Calculated properties

Within r2SCAN+rVV10, tellurium replacing hafnium in OII-HfO2 (on 1 of 8 sublattice sites) is found to have a calculated width of the largest electronic gap close to EF of 3.344 eV and a calculated electronic gap between occupied and empty levels of 3.344 eV. When undoped HfO2 (phase not stated) is measured, the band gap is 5.68 eV (approximate value).